{"compound": "GeSi15", "space_group": "Amm2", "system": "neutral Si monovacancy (site 3 of 8), 32-atom simulation cell, Ge-rich chemical potentials", "method": "PET-OMat-S (machine-learned potential)", "formation energy [eV]": 3.29}
{"compound": "VHfO4", "space_group": "I41md", "system": "(110) facet, 7.1 Å thick", "method": "r2SCAN", "magnetic moment per atom [μB/atom]": 0.17}
{"compound": "PtSeS", "space_group": "P3m1", "system": "Sb substituting for S (site 2 of 3), 16.7% Sb", "method": "r2SCAN+D3(BJ)", "mean density of states in a window of roughly ±0.4 eV centred on EF [states/eV per atom]": 0.180}
{"compound": "PtIrSi2", "space_group": "P21/m", "system": "(010) facet, 7.1 Å thick", "method": "PBEsol", "average nearest-neighbour interatomic distance [Å]": 2.342, "film thickness measured between the outermost atomic centers [Å]": 5.317, "minimum nearest-neighbour distance [Å]": 2.299}
{"compound": "Ga6P5As", "space_group": "R3", "system": "Al dopant on a Ga site (site 3 of 4), site fraction 1/12", "method": "PW91", "remark": "doubtful: it includes the strain energy of another functional's geometry", "substitution energy [eV]": -0.51}
{"compound": "Mo3TaS6Te2", "space_group": "P-6m2", "system": "Sb dopant on a Te site, site fraction 1/6", "method": "LDA", "mean density of states in a window of roughly ±0.4 eV centred on EF [states/eV per atom]": 0.282}
{"compound": "MoTiS4", "space_group": "P-6m2", "system": "Re dopant on a Mo site, site fraction 1/4", "method": "MACE-MPA-0 (machine-learned potential)", "remark": "doubtful: it includes the strain energy of another functional's geometry", "substitution energy [eV]": 1.41}
{"compound": "LaPd2Sb2", "space_group": "P4/nmm", "system": "Li substituting for Pd (4-fold site), 25% Li", "method": "LDA", "remark": "doubtful: the average over energy may be far from the value at the Fermi level itself, and can even change the other way", "mean density of states in a window of roughly ±0.4 eV centred on EF [states/eV per atom]": 0.385}